Computed values

Cs2TlBaBr6 (No. 14) was studied in r2SCAN+rVV10, where its cell volume per atom equals 40.5 Å3/atom.